Computed values

Task: estimate the optB88-vdW//rev-vdW-DF2 result for Mo((CH3)3CN)2Cl2 adsorbed on Mo(110) precovered with 11.4 O per nm² (1.75 nm² surface supercell) (remark: the same calculation in rev-vdW-DF2 missed its lab check on clean surfaces; the layer rearranges into a higher form than its reference, and a lower one may exist; it may split as it lands; an adsorbed state may be short-lived; the layer has a lower arrangement that the search missed).
Answer: adsorption energy difference from the bare surface (positive if weaker) 3.52 eV

Q: What does r²SCAN+rVV10//rev-vdW-DF2 give for (CH3)2NNH2 adsorbed on Rh(111) precovered with 1.9 acac per nm² (1.57 nm² cell, acac: acetylacetonate) (remark: the same calculation in rev-vdW-DF2 missed its lab check on clean surfaces; the slab's lower magnetic state isn't used; the clean surface's cell may differ in width)?
A: The adsorption energy difference from the bare surface (positive if weaker) is -0.04 eV.

Task: estimate the rev-vdW-DF2 result for RuO4 on CO-precovered Ru(10-15) (8.9 CO/nm²) (1.35 nm² surface supercell) (remark: this method missed its lab check on clean surfaces; the layer rearranges into a higher form than its reference, and a lower one may exist; it may split as it lands; the search may have missed a lower arrangement of the layer).
Answer: adsorption energy difference from the bare surface (positive if weaker) 2.48 eV

Task: estimate the optB88-vdW//rev-vdW-DF2 result for SiHI2 adsorbed on Si-terminated tetragonal MoSi2(112) precovered with 2.4 (CH3)3CN per nm² (1.65 nm² surface supercell) (remark: the same calculation in rev-vdW-DF2 missed its lab check on clean surfaces; an adsorbed state may be short-lived; the clean surface's cell may differ in width).
Answer: adsorption energy difference from the bare surface (positive if weaker) 0.44 eV

Q: What does optB88-vdW//rev-vdW-DF2 give for adsorbed N2O on Ir(111) bearing 1.9 preadsorbed 1,1,1,5,5,5-hexafluoroacetylacetonate (hfac) groups per nm² (1.61 nm² cell, hfac: hexafluoroacetylacetonate) (remark: the same calculation in rev-vdW-DF2 missed its lab check on clean surfaces; the clean surface's cell may differ in width)?
A: The adsorption energy difference from the bare surface (positive if weaker) is 0.12 eV.

Task: estimate the r²SCAN+rVV10//rev-vdW-DF2 result for AlCl3 adsorbed on Al/Sc-terminated Al3Sc(111) precovered with 2.5 (MeCp) per nm² (2.03 nm² cell) (remark: the same calculation in rev-vdW-DF2 missed its lab check on clean surfaces; the surface itself rearranges; the layer rearranges into a higher form than its reference, and a lower one may exist; an adsorbed state may be short-lived; it may split as it lands; may include a further rebuilding of the surface; the clean surface's cell may differ in width).
Answer: adsorption energy difference from the bare surface (positive if weaker) 0.37 eV

Q: What does optB88-vdW//rev-vdW-DF2 give for adsorbed MoOCl4 on Si-terminated Mo3Si(110) carrying 5.2 pre-adsorbed I per nm² (1.35 nm² surface supercell) (remark: the same calculation in rev-vdW-DF2 missed its lab check on clean surfaces; it binds differently on the clean surface)?
A: The adsorption energy difference from the bare surface (positive if weaker) is 1.03 eV.

Task: estimate the r²SCAN+rVV10//rev-vdW-DF2 result for Al(C2H5)3 adsorbed on Al-terminated γ-TiAl(110) precovered with 17.5 Al per nm² (1.37 nm² surface supercell) (remark: the same calculation in rev-vdW-DF2 missed its lab check on clean surfaces; an adsorbed state may be short-lived; it may split as it lands; the slab's lower magnetic state isn't used).
Answer: adsorption energy difference from the bare surface (positive if weaker) 0.14 eV

Task: estimate the optB88-vdW//rev-vdW-DF2 result for SiH3Cl(ads) on TaSi2(10-12) with Si termination and a precoverage of 11.8 Si/nm² (1.53 nm² surface supercell) (remark: the same calculation in rev-vdW-DF2 missed its lab check on clean surfaces; it may split as it lands; it binds differently on the clean surface).
Answer: adsorption energy difference from the bare surface (positive if weaker) 0.31 eV